Computed values

Compound	Case	Method	Calculated band gap [eV]
Zr2AlN MAX phase(10-10) surface	t_film = 5.6 Å	r²SCAN	0.00